First-principles data

At the MEAM (force field) level, rhombohedral NiCu4 [R-3m, No. 166] (+1.2% uniaxial strain along [0001]) shows a volume per atom of 11.7 Å³/atom.

According to PBEsol, orthorhombic Mo5Ag2 [Fmmm, No. 69] has a volume per atom of 15.7 Å³/atom.